crystal  theory  result
Si0.65625Ge0.34375/Si0.9375Sn0.0625 on Si(001)  HSE06 with spin–orbit coupling  CBO (Si0.9375Sn0.0625 − Si0.65625Ge0.34375) -0.134 eV; VBO (Si0.65625Ge0.34375 − Si0.9375Sn0.0625) 0.104 eV; calculated band gap Eg of Si0.65625Ge0.34375 0.875 eV; calculated band gap Eg of Si0.9375Sn0.0625 0.846 eV
In0.1875Al0.8125As0.1875Sb0.8125/InAs heterojunction (substrate: GaSb(001))  HSE06 with spin–orbit coupling  CBO (InAs − In0.1875Al0.8125As0.1875Sb0.8125) -1.399 eV; VBO (In0.1875Al0.8125As0.1875Sb0.8125 − InAs) 0.205 eV; calculated band gap Eg of In0.1875Al0.8125As0.1875Sb0.8125 1.457 eV; calculated band gap Eg of InAs 0.263 eV